{"compound": "Li5SmZn2", "space_group": "P4/mmm, no. 123", "method": "r²SCAN", "remark": "4f levels left out", "computed energy band gap [eV]": 0.00}
{"compound": "LiMg3Mn2Te6", "space_group": "P-4m2, no. 115", "method": "r²SCAN", "formation enthalpy [eV/atom]": -0.81}
{"compound": "Si2H5Cl", "space_group": "Cmc21", "method": "r2SCAN+D4", "cell volume per atom [Å³/atom]": 16.7}
{"compound": "CsCo2(PO4)2", "space_group": "I222", "method": "r²SCAN", "maximum local magnetic moment [μ_B]": 2.66, "magnetic polarization J [T]": 0.00, "energy of the lowest non-ferromagnetic order relative to the ferromagnetic state [meV per magnetic atom]": -20}
{"compound": "ZnFeScO4", "space_group": "R3m", "method": "r2SCAN+U+rVV10", "cell volume per atom [Å³/atom]": 11.4}
{"compound": "FeSi", "space_group": "F-43m", "system": "no spin", "method": "r²SCAN", "cell volume per atom [Å³/atom]": 16.5}
{"compound": "Tl4V2O7", "space_group": "P-3m1", "method": "HSE", "computed energy band gap [eV]": 3.25}
{"compound": "Ca2MnFeSn2", "space_group": "P-4m2, no. 115", "method": "r²SCAN", "formation enthalpy [eV/atom]": -0.39}